DFT results

AM05 gives TiMoN2F4 in Amm2 (remark: doubtful) a mean electron effective mass of 0.61 m_e.

PBE gives brookite TiO2 in Pbca (-1% uniaxial strain along [001]) a mean electron effective mass of 1.81 m_e. Experimentally, unstrained TiO2 (anatase, I41/amd) has an electron mass of 1 m_e (approximate).

LDA predicts that tetragonal F₂OTi in P4/mmm, no. 123 (remark: doubtful) has a mean electron effective mass of 1.28 m_e.

PBE+D3 predicts that tetragonal Cl₂Mg in P4₂/mnm, no. 136 (+2% (001) biaxial strain, out-of-plane dimension fixed) has a mean electron effective mass of 0.36 m_e.

PBEsol+D3(BJ) gives tetragonal CuLiO in I4/mmm, no. 139 ([110], [001] shear strain component = +3.38%) a mean electron effective mass of 0.57 m_e.

r²SCAN+D3(BJ) predicts that a 2D form of SSeSn (in-plane εxx = εyy = +6%) has a mean electron effective mass of 0.40 m_e.

PBEsol gives rhombohedral Li₁₆NbOP₈Ta in R3, no. 146 (ε_biax = +1% in the (0001) plane) a mean electron effective mass of 0.63 m_e.

PBE predicts that monoclinic GeO₄Zr in P2₁/m, no. 11 (+2% strain along the [010] axis, no transverse cell relaxation) has a mean electron effective mass of 1.17 m_e.

PBE+D3(BJ) predicts that ScBN2 in R3 has a mean electron effective mass of 0.42 m_e.

r2SCAN gives monoclinic CdO₃Sn in C2/m, no. 12 (-2.4% strain applied along the [010] axis) a mean electron effective mass of 0.22 m_e.

PBE gives orthorhombic Cd₄Se₅Zn in Imm2, no. 44 a mean electron effective mass of 0.06 m_e.

LDA gives InAlO3 in Cm a mean electron effective mass of 0.26 m_e.